Calculated properties

compound; symmetry; functional; remark; energy of mixing from TiV3Mo8 and Hf3TiMo8 in the P-4m2 structure [meV/atom]
Hf2TiVMo8; P-4m2; vdW-DF; doubtful: it includes the strain energy of another functional's geometry; 2.694
orthorhombic HfTiV2Mo8; #25; LDA; doubtful: it includes the strain energy of another functional's geometry; -0.569